Computed values

Crystal, Space group, Case, Method, Remark, Result
MoTe, P6/m, treated as non-magnetic, r2SCAN meta-GGA, -, average volume per atom 40 Å^3/atom
Ca5LaNi9, P31m, -, r2SCAN+rVV10, -, average volume per atom 22 Å^3/atom
Al2W3N6, P6_3/mcm, -, r2SCAN meta-GGA, -, computed minimum direct band gap 1.19 eV
K4Mg2SiAs4, I-42m, -, r2SCAN+rVV10, -, average volume per atom 27 Å^3/atom
magnesium antimonate (MgSb2O6), P321, (30-32) surface, r2SCAN+rVV10, -, E_surf 1.7 J/m2
Tl2ZnB2O5, C2/c, -, r2SCAN meta-GGA, -, ΔHf -1.9 eV/atom
BiHf7O16, P1, -, r2SCAN meta-GGA, -, total magnetic moment per atom 0.0 μB per atom
Mn4GaSe4S4, F-43m, -, r2SCAN+rVV10, -, total magnetic moment per atom 1.1 μB per atom
Mg5Pd6Bi, P4/mmm, -, r2SCAN meta-GGA, -, average volume per atom 17 Å^3/atom
(11-23)-oriented Zr9O2N4 surface, P-3c1, -, r2SCAN meta-GGA, -, E_vac − EF 3.6 eV
BeSnP2, Pna2_1, -, r2SCAN+rVV10, -, ΔHf -0.3 eV/atom
Hf3Zn2C2, R-3m, -, r2SCAN meta-GGA, -, ρ 10.83 g/cm3; formation energy with respect to competing phases 62 meV atom⁻¹; cohesive energy 6.00 eV/atom; DOS at the Fermi level 0.40 per eV per atom
Cs2Ga2O(BO3)2, P-31c, -, r2SCAN meta-GGA, -, bulk modulus B0 55 GPa
Hf5Pb2C3, I4/mmm, -, r2SCAN meta-GGA, -, computed bandgap energy 0.0 eV
Mo4Al3B4, Immm, -, r2SCAN meta-GGA, -, shear modulus 138 GPa; Young's modulus E 345 GPa
Pr2Ru3Ge5, P4/mnc, -, r2SCAN meta-GGA, 4f moments left out, total magnetic moment per atom 0.0 μB per atom